Computed values

Crystal  System  Method  Bader charge of the reacting Ta atom at the transition state [e]  Bader charge of the reacting C atom at the transition state [e]  Bader charge of the reacting H atom at the transition state [e]
clean Ta(110) surface  reaction Hf(NMe2)4 → C8H23HfN4* + H* (by C-H scission; Hf(NMe2)4 = tetrakis(dimethylamido)hafnium), lateral cell area: 1.23 nm²  r2SCAN+rVV10  0.14  0.12  -0.26